DFT results

When a neutral Pd interstitial (Pdᵢ) in Pd₉Ca₂Sb₄ [P3̄m1, No. 164] (45-atom cell) is calculated with MS-B86bl, the N(E) within ~0.4 eV of E_F is 0.476 states/eV per atom.

When neutral N in an interstitial position (Nᵢ) in TiScP [P4/nmm, No. 129] (48-atom cell) is calculated with SCAN+rVV10, the N(E) within ~0.4 eV of E_F is 0.703 states/eV per atom.

We ran DFT (LDA) on a neutral Sb vacancy defect (Vac_{Sb}) (next to 3 B) in InB₄Sb₅ [Cm, No. 8] (30-atom cell) and found that its N(E) within ~0.4 eV of E_F is 0.153 states/eV per atom.

When Cl at the S position (Cl_{S}) (site 3 of 4) in ReTaS₄ [P1̄, No. 2] (1 in 24) is calculated with rVV10, the N(E) within ~0.4 eV of E_F is 0.289 states/eV per atom.

We ran BEEF-vdW on NiPt₂Fe₅ [Pbam, No. 55] and found that its N(E) within ~0.4 eV of E_F is 0.886 states/eV per atom, its spin polarization near the Fermi level is -50.99 % and its maximum spin magnetic moment on a single atom is 2.793 μB.

We ran rMS-RPBEl on a neutral P vacancy defect (Vac_{P}) (8-fold site) in PaP₂ [P4/nmm, No. 129] (24-atom cell) and found that its N(E) within ~0.4 eV of E_F is 0.823 states/eV per atom.

When Ca2AgGa3Ge4 [C222] is calculated with BEEF-vdW, the N(E) within ~0.4 eV of E_F is 0.313 states/eV per atom.

When Zn at the Al position (Zn_{Al}) in AlAu [I4/mcm, No. 140] (1 in 16) is calculated with DFT (r2SCAN), the N(E) within ~0.4 eV of E_F is 0.266 states/eV per atom.

When S at the O position (S_{O}) in MoLaRa₂O₆ [I4/mmm, No. 139] (1 in 18) is calculated with DFT (PBEsol), the N(E) within ~0.4 eV of E_F is 0.395 states/eV per atom.

We ran r2SCAN+SOC on a neutral Sr vacancy defect (Vac_{Sr}) in Ga₂AuRhSr [P4/nmm, No. 129] (30-atom cell) and found that its N(E) within ~0.4 eV of E_F is 0.397 states/eV per atom.

When Rh₉MoTi₂ [P4/mmm, No. 123] is calculated with optB88-vdW, the N(E) within ~0.4 eV of E_F is 0.724 states/eV per atom.

When In at the Cd position (In_{Cd}) in Cd₄Pt₂Ba [P4₂/mnm, No. 136] (1 in 16) is calculated with DFT (r2SCAN), the N(E) within ~0.4 eV of E_F is 0.337 states/eV per atom.

We ran DFT (PBEsol) on In₅AgCa₂ [I4/mmm, No. 139] and found that its N(E) within ~0.4 eV of E_F is 0.470 states/eV per atom.

When a neutral Ta vacancy defect (Vac_{Ta}) in Ru₆TaTi [P4/mmm, No. 123] (32-atom cell) is calculated with r2SCAN+SOC, the N(E) within ~0.4 eV of E_F is 1.190 states/eV per atom.

When Eu at the Ba position (Eu_{Ba}) in Ba₂N₂At [P1̄, No. 2] (1 in 12) is calculated with DFT (PBEsol), the N(E) within ~0.4 eV of E_F is 0.460 states/eV per atom, the spin polarization near the Fermi level is 19.81 %, the net magnetic moment of the simulation cell (spin only) is 6.102 μB and the maximum spin magnetic moment on a single atom is 6.468 μB.

We ran DFT (LDA) on Cr3Si-type NiV₃ and found that its N(E) within ~0.4 eV of E_F is 1.362 states/eV per atom.

We ran DFT (r2SCAN) on MnFeCoPd8 [Cm] and found that its N(E) within ~0.4 eV of E_F is 0.613 states/eV per atom, its spin polarization near the Fermi level is -36.83 % and its maximum spin magnetic moment on a single atom is 4.053 μB.

We ran DFT (PBEsol) on GaFe₈ [Immm, No. 71] and found that its N(E) within ~0.4 eV of E_F is 1.007 states/eV per atom, its spin polarization near the Fermi level is 18.71 % and its maximum spin magnetic moment on a single atom is 2.167 μB.

When Al₅BN₃As₃ [P3m1, No. 156] is calculated with AM05, the N(E) within ~0.4 eV of E_F is 0.113 states/eV per atom.

When a neutral C vacancy defect (Vac_{C}) in Zr₃C₂ [R3̄m, No. 166] (35-atom cell) is calculated with HISS, the N(E) within ~0.4 eV of E_F is 0.427 states/eV per atom.

When In₄Pd₃Pt [R3, No. 146] is calculated with HSE12s, the N(E) within ~0.4 eV of E_F is 0.235 states/eV per atom.

When Ti4MoRh11 [P4/mmm] (middle pair) is calculated with HSE12s, the N(E) within ~0.4 eV of E_F is 0.635 states/eV per atom.

When Heusler GaCu₂Sc [Fm3̄m, No. 225] is calculated with LDA (VWN), the N(E) within ~0.4 eV of E_F is 0.358 states/eV per atom.

When SnPt₄La₂Si₃ [C222, No. 21] is calculated with MS-PBEl, the N(E) within ~0.4 eV of E_F is 0.499 states/eV per atom.